DFT results

cubic SiAs₂
functional: PET-OMAD-S (machine-learned potential)
longitudinal speed of sound in a polycrystal: 5.384 km/s
transverse speed of sound in a polycrystal: 3.132 km/s
elastic Debye temperature: 392.8 K

sperrylite (PtAs₂)
functional: GGA-PBE
longitudinal speed of sound in a polycrystal: 4.899 km/s
transverse speed of sound in a polycrystal: 2.845 km/s
elastic Debye temperature: 355.1 K
expt.: Debye temperature = 325 K (approximate)

coloradoite (HgTe)
functional: GGA-PBE
longitudinal speed of sound in a polycrystal: 2.642 km/s
transverse speed of sound in a polycrystal: 1.305 km/s
elastic Debye temperature: 130.8 K
expt.: longitudinal speed of sound = 2.76 km/s (298 K), Debye temperature = 141 K (sphalerite)

cubic Ti₄CN₃ (space group Pm3̄m, cubic), at p = 7.5 GPa
functional: PET-MAD-S 1.6 (machine-learned potential)
longitudinal speed of sound in a polycrystal: 9.674 km/s
transverse speed of sound in a polycrystal: 5.693 km/s
elastic Debye temperature: 889.0 K

trigonal Ga₃P₂Sb (space group P3m1, trigonal)
functional: PBE+D3(BJ)
remark: doubtful: the k-mesh, or the interpolation on it, may be too coarse
longitudinal speed of sound in a polycrystal: 4.834 km/s
transverse speed of sound in a polycrystal: 2.525 km/s
elastic Debye temperature: 294.8 K

antifluorite Mg2Sn (space group Fm-3m)
functional: PBE+D3
longitudinal speed of sound in a polycrystal: 4.537 km/s
transverse speed of sound in a polycrystal: 2.578 km/s
elastic Debye temperature: 290.2 K
expt.: Debye temperature = 240 K

orthorhombic ordered AlP₀.₂₅As₀.₅Sb₀.₂₅ (space group Pmm2, orthorhombic)
functional: GGA-PBE
longitudinal speed of sound in a polycrystal: 5.745 km/s
transverse speed of sound in a polycrystal: 3.297 km/s
elastic Debye temperature: 376.5 K

inverse perovskite PbSr₃O
functional: optB88-vdW
longitudinal speed of sound in a polycrystal: 4.040 km/s
transverse speed of sound in a polycrystal: 2.518 km/s
elastic Debye temperature: 273.6 K